| formula | space group | system | method | result | observed |
|---|---|---|---|---|---|
| tetragonal InTe | I4/mcm, #140 | - | r2SCAN | magnetic moment 0.00 μB/atom | - |
| Se<sub>2</sub>Zn | P-42<sub>1</sub>m, #113 | - | r2SCAN | density 4.81 g/cm³; energy above competing phases 97 meV/atom; cohesive energy 2.65 eV/atom | - |
| BaAs2 | Pc | - | HSE06 | theoretical band gap 0.88 eV | - |
| Gd3NbO7 | Cmcm | - | r2SCAN | volume 13.5 Å³/atom | - |
| GeSi<sub>2</sub>Tb<sub>5</sub> | I4/mcm, #140 | spin polarization neglected | r2SCAN | shear modulus 36.4 GPa; Young's modulus 92.4 GPa | - |
| Al<sub>17</sub>N<sub>3</sub>O<sub>21</sub> | P1, #1 | - | r2SCAN | formation energy -3.01 eV/atom | - |
| Fe<sub>4</sub>K<sub>2</sub>O<sub>7</sub> | P-31m, #162 | - | r2SCAN+U | bulk modulus 126 GPa | - |
| FeK<sub>3</sub>O<sub>4</sub> | Pnma, #62 | - | r2SCAN+U | theoretical band gap 0.69 eV | - |
| SrMg2Bi2 | P-3m1 | - | r2SCAN | formation energy -0.76 eV/atom | - |
| kusachiite (Bi<sub>2</sub>CuO<sub>4</sub>) | - | - | r2SCAN | density 8.58 g/cm³; energy above competing phases -25 meV/atom; cohesive energy 3.99 eV/atom | density = 8.64 g/cm³ (kusachiite, X-ray density) |
| Co<sub>3</sub>Fe<sub>5</sub> | Im-3m, #229 | - | r2SCAN+DMFT at 600 K with a fixed double counting, paramagnetic | paramagnet's gap by DMFT 0.0 eV; largest instantaneous local moment along one axis by DMFT 2.57 μB; paramagnet's largest lasting local moment along one axis by DMFT 2.23 μB | - |
| Y6VO12 | R-3 | - | r2SCAN | theoretical band gap 0.00 eV | - |
| LaPS | Pnma, #62 | - | AMSET (on r2SCAN's bands) | mobility of electrons in the cell 108.7 cm²/(V s); mobility of holes in the cell 5.0 cm²/(V s) | - |
| MnSiTm(001) slab | Pnma, #62 | - | r2SCAN | work function 3.03 eV | - |
| Fe<sub>3</sub>Sc<sub>2</sub>Si | P6<sub>3</sub>/mmc, #194 | - | r2SCAN | largest atomic moment 2.37 μB; magnetisation 0.00 T; size of the spin polarisation at Fermi level 0.00 %; lead of parallel spins over the best other order -53 meV per magnetic atom | - |
| CsLi<sub>2</sub>Sb | Fm-3m, #225 | - | AFQMC on cohesion (against r2SCAN+rVV10) | correction by AFQMC to the cohesive energy 0.03 eV per atom | - |